At the HISS level, the (10-10) surface of CaVGe3 (P63/mmc) (15.9 Å film) (remark: doubtful: it includes the strain energy of another functional's geometry) shows a surface energy per unit area of 0.91 J m⁻². According to DFT-HSE06, RhNiAl2 intermetallic (Fm-3m, no. 225) has a calculated band gap Eg of 0.00 eV. At the CHGNet 0.3.0+D3(BJ) (machine-learned potential) level, MgMoF6 (magnesium molybdenum fluoride) (C2/m, no. 12) shows a Hill-averaged shear modulus GH of 12.88 GPa, an E_Hill of 32.12 GPa and a Poisson's ratio (Voigt–Reuss–Hill average) of 0.247. According to SevenNet-0+D3(BJ) (machine-learned potential), Sr8SiGe3O16 (P1, no. 1) has an enthalpy of formation of -2.79 eV per atom. According to DFT-PBEsol, the neutral indium vacancy (V_In) in Sc4IrCu2In intermetallic (R-3m, no. 166) (supercell of 32 atoms) has a density of states N(E) averaged over approximately EF ± 0.4 eV of 0.705 states/eV per atom. At the DFT-r2SCAN level, a (110)-cut slab of Ta2W intermetallic (around 9 Å thick, {611} surface in the parent cubic setting, substitutional Mn on the outermost W sites) shows a workfunction of 3.82 eV. According to DFT-r2SCAN, Sc2LaNO2 (P-3m1, no. 164) has an a-axis lattice constant of 3.238 Å, a cell length c of 8.526 Å, a ρ of 5.895 g/cm^3, a nearest-neighbor distance averaged over all atoms of 2.274 Å and a min. internuclear distance of 2.187 Å. At the DFT-PBEsol level, the neutral indium vacancy (V_In) (next to 1 In and 3 Te) in GaInSTe (Pm, no. 6) (32-atom supercell, referenced to the pure elements) shows an energy of formation of 2.20 eV. According to DFT-PBEsol, Ca3Mg4 intermetallic (I4/mmm, no. 139) has a min. optical phonon freq. at Γ (imag. as negative) of 79.98 cm-1. At the DFT-r2SCAN level, the (11-20) surface of Ga3AlAs4 (gallium aluminum arsenide) (P3m1, no. 156) (10.0 Å thin film) shows an electron affinity (EA) of 3.82 eV. According to r2SCAN+SOC, the (110) surface of Zr3AuC (zirconium gold carbide) (Cmcm, no. 63) (12.9 Å thin film) has a workfunction of 3.12 eV. At the DFT-r2SCAN level, the (100) surface of TiNi4Cu3 (I4/mmm) (7.3 Å film) shows a workfunction of 4.55 eV.